Simulation summary

Crystal & Case & Theory & Remark & Electron affinity [eV] \\
\hline
CoBr2 & two-dimensional (2D) nanosheet, +3% in-plane biaxial strain & PBEsol & - & 5.86 \\
Mg2SnSe6Te & sheet & PBE & - & 4.56 \\
ordered Hf0.5Zr0.5O2 & two-dimensional (2D) nanosheet, -1% in-plane uniaxial strain perpendicular to the shortest lattice vector & HSE06@PBE & - & 2.55 \\
HfSSe & two-dimensional (2D) nanosheet, +3.2% uniaxial strain along the shortest lattice vector, other dimensions fixed & HSE06@PBE & doubtful & 4.51 \\